a-InGaZnO (In:Ga:Zn = 2:3:1), Ga atom (bonded to 4 O; 3.08 Å from the defect) at an O vacancy holding one H (charge -1; as H on metal; the missing O was bonded to 1 In, 2 Ga and 1 Zn; nearest metals In at 1.6 Å, Ga at 2.0 Å, Ga at 2.1 Å, Zn at 2.7 Å and Ga at 3.5 Å); r2SCAN (remark: such values missed their lab check; a learned potential made the glass; it may ionize in a larger cell; metals trap two of the electrons, and in HSE06 such forms are almost never as stable as charge +1); quadrupole coupling C_Q of ⁷¹Ga -13.6 MHz; field-gradient asymmetry η 0.61
a-InGaZnO (In:Ga:Zn = 1:4:1), Ga atom (bonded to 6 O; 3.67 Å from the defect) at interstitial H (charge -1; as a hydroxyl; nearest metals Ga at 2.4 Å, In at 2.7 Å, Ga at 3.0 Å, Ga at 3.3 Å and Ga at 3.4 Å); r2SCAN (remark: such values missed their lab check; a learned potential made the glass; metals trap two of the electrons, and in HSE06 such forms are almost never as stable as charge +1; includes a lasting rearrangement of the glass); quadrupole coupling C_Q of ⁷¹Ga 17.7 MHz; field-gradient asymmetry η 0.67